Calculations on ordered YAgTe0.5S0.5Se (Cm) with CAM-B3LYP (remark: doubtful: it includes the strain energy of another functional's geometry) yield an excess enthalpy over a mechanical mixture of Cmm2 YAgSSe and Cmm2 YAgTeSe of 6.396 meV/atom.